First-principles data

According to r2SCAN+U, Li2NiSiO4 (Pmn21) has a shear modulus μ of 52 GPa and a Young's modulus of 133 GPa.
At the DFT-r2SCAN level, MgZr$_2$Ag (P4/mmm) shows a shear modulus μ of 30 GPa and a Young's modulus of 79 GPa.
According to r2SCAN+rVV10, Cu$_2$GaS$_3$ (Cc) has a magnetic moment of 0.00 μB per atom.
According to a learned potential, quasi-harmonic to first order, on a structure that the potential relaxed and DFT didn't, Y2TeS (R3m) has an α$_c$ (300 K, MLIP) of 9.9 ppm/°C.
According to r2SCAN+rVV10, AgTe$_2$ (C2/m) has a shear modulus μ of 16 GPa and a Young's modulus of 43 GPa.
At the PBEsol+DMFT at 600 K with a fixed double counting, paramagnetic level, C36 Laves phase TiCo$_2$ shows a charge gap of the paramagnetic DMFT solution of 0.0 eV, a DMFT mass enhancement of 1.44, a coefficient of the T-linear electronic heat capacity per formula unit in DMFT of 16.9 mJ/(mol K²), a largest DMFT instantaneous on-site magnetic moment (z component) of 1.64 Bohr magnetons and a max. long-lived local moment m$_z$ (DMFT, PM phase) of 0.28 Bohr magnetons.
At the DFT-r2SCAN level, KLiTiF$_6$ (Pnma) shows a shear modulus μ of 18 GPa and a Young's modulus of 47 GPa.
According to DFT-r2SCAN, a (10-14) slab of ZnMnSe$_2$ (R3m) has a surface energy γ of 0.64 J/m^2.
At the DFT-r2SCAN level, MgZn$_2$P$_2$ (P-4m2) shows a bulk modulus B$_0$ of 69 GPa.
At the DFT-r2SCAN level, the (131) surface of LiLa4CuO8 (Cmmm) shows a surface energy γ of 1.00 J/m^2.
At the DFT-PBEsol level, MoCrAl$_2$B$_2$ (Amm2) shows a crystal density of 5.72 g/cm^3 and a D(E$_F$) of 0.29 per eV per atom.
At the r2SCAN+rVV10 level, PbSnS$_2$ (Pmc2$_1$) shows an E$_{form}$ of -0.60 eV per atom.